Calculated properties

Task: estimate the HSE06 result for a vacancy–vacancy defect pair (V_O–V_O) in wurtzite zinc monoxide (P63mc) (minimum-energy configuration at every charge state) (remark: the pair may not be bound; its two charges lie on unlike sites or axes; it may have changed its form; not checked against measurements).
Answer: (+2/0) charge transition level above the VBM at +2% biaxial strain in the (001) plane 2.167 eV

Task: estimate the HSE06 result for an oxygen-site vacancy (V_O) in polar orthorhombic hafnium(IV) oxide (Pca21) (minimum-energy configuration at every charge state) (remark: the supercell may bias an open shell's anisotropy; its two charges lie on unlike sites or axes; a charge isn't stable at this strain; not checked against measurements).
Answer: (+1/0) charge transition level above the VBM at +2% biaxial strain in the (001) plane 3.842 eV

Q: What does HSE06 give for a fluorine–magnesium defect pair (F_O–Mg_Al) in sapphire (aluminum(III) oxide) (minimum-energy configuration at every charge state) (remark: the pair may not be bound; a charge isn't stable at this strain; not checked against measurements)?
A: The (0/-2) charge transition level above the VBM at +2% biaxial strain in the (001) plane is 7.568 eV.